Calculated properties

When TiSi2 (titanium silicide) (Fddd) (C54 structure, axes b < a < c, in compression along [001], other stresses relaxed) is calculated with r2SCAN meta-GGA (remark: past the first instability in r2SCAN), the lateral strain ε_lat parallel to [100] at 16% axial shortening is 2.8 %, the lateral strain ε_lat parallel to [100] at 16.6% axial shortening is 3.1 % and the lateral strain ε_lat parallel to [100] at 18% axial shortening is 3.9 %.
We ran PW6B95-D3(BJ)//ωB97X-D3(BJ) on the homogeneous gas-phase silylation step Pt(CH3)2(CO)2 + SiH4 → Pt(SiH3)(CH3)(CO)2 + CH4 (remark: not checked against measurements) and found that its 298 K enthalpy of the transition structure for elementary step 1 of 2 on the singlet PES relative to infinitely separated reactants is 95.8 kJ/mol.
We ran r2SCAN meta-GGA on V_O in low-density a-InGaZnO4 (5.24 g/cm³) (mean over O sites coordinated by 2 In and 1 Zn) (remark: a learned potential made the glass; not checked against measurements) and found that its energy relative to the mean O site, charge state +2 is -0.42 eV.
We ran RPBE on r2SCAN+rVV10 geometries on one Ag adatom on free-standing monolayer 1H-MoS2 with two S vacancies, one per face at the closest possible separation, under 2% biaxial tensile strain (remark: not checked against measurements) and found that its cross-layer diffusion barrier starting at the landing site is 3.27 eV.
When N at the coincidence interface of Ru(0001) with Ti(0001) (one solute atom per 1.01 nm², matched at 16:13 surface cells, rotated by 13.9°, Ti strained by 2.2% and 2.2%) is calculated with DFT (PBEsol) (remark: the same calculation in r2SCAN missed its lab check; an idealized interface, with no sites tried inside the Ti; the conductor would break within itself first), the effect of solute on work of separation, per solute atom, Rice-Wang (positive = cohesion-enhancing, negative = embrittling), Ru-side fracture surface carrying the solute is 0.65 eV.
We ran HSE06-D3(BJ)//r2SCAN+rVV10 on the etch step (*Si)SiCl3 + HCl(g) → *SiH + SiCl4(g) (HCl breaking the last Si-Si back bond; once the site has reacted with 2 HCl) on Si(100)-(2×1) slab fully H-capped at the dimers, one H per dimer atom (1.18 nm² supercell) (remark: r2SCAN+rVV10 missed its lab check on barriers; a lower path may exist; includes a rearrangement after desorption; other bonds change too) and found that its maximum energy climb along the path through desorption, from any state to a later one is 2.32 eV.
When vacancy-compensated Be-doped wurtzite GaN (Be on 12.5% of cation sites, vacancies on 4.17% of N sites) (relaxed lattice parameters and positions (zero stress), one Ga42Be6N46 SQS, no configurational averaging) is calculated with HSE06 on r2SCAN+rVV10 geometries (remark: this method missed its lab check), the calculated band gap Eg (counting any defect levels) is 2.32 eV.
We ran r2SCAN + spin-orbit coupling on BaSi2 (barium silicide) (P6/mmm) (r2SCAN-relaxed structure) (remark: the lattice has imaginary phonons at 295 K in one or more functionals) and found that its a-axis ρ₀λ figure of merit in the constant-mean-free-path approximation is 9.31 ×10⁻¹⁶ Ω m², its c-axis ρ₀λ figure of merit in the constant-mean-free-path approximation is 35.3 ×10⁻¹⁶ Ω m² and its ρλ product (constant mean free path, from the direction-averaged conductivity) is 12.3 ×10⁻¹⁶ Ω m².
When MoO2Cl(a) → MoO2(a) + Cl(a) on the Si-terminated (110) face of Mo3Si is calculated with rev-vdW-DF2 (remark: this method puts whole depositions too far uphill), the energy change of the surface reaction, each species adsorbed on its own is -0.09 eV.
When a-In-Zn-O (In:Zn = 1:3) containing an O_i defect (at a site where it rests at charge 0 as a peroxide ion, with O bonded to Zn at 2.00 Å, Zn at 2.08 Å, Zn at 2.22 Å, and O bonded to Zn at 2.04 Å, In at 2.13 Å, Zn at 2.13 Å, Fermi level at the conduction band minimum, against ½O2) is calculated with HSE06 hybrid DFT (remark: a learned potential made the glass; not checked against measurements, and a related check on crystals missed; one site in one model), the ΔEf (charge 0) is 1.01 eV and the ΔEf (charge -2) is -0.12 eV.
We ran DD-PBE0 on HSE06 geometries on a defect pair of substitutional O on the N site and a Ga vacancy in wurtzite GaN (charge -1, spin 1/2, about C1 symmetry, nucleus: Ga with 4 N at 1.92 to 1.95 Å, 1.92 Å from the atom with the most spin) (remark: the isotropic part lacks core polarization) and found that its Fermi contact term for ⁶⁹Ga is -99.0 MHz and its ⁶⁹Ga anisotropic hyperfine parameter b (A∥ = a + 2b) is 0.91 MHz.
We ran LAK on intermetallic YPdGa (Pnma) (r2SCAN-relaxed structure, b < a < c) and found that its G/A (ballistic) across (111) is 0.493 ×10¹⁵ S/m².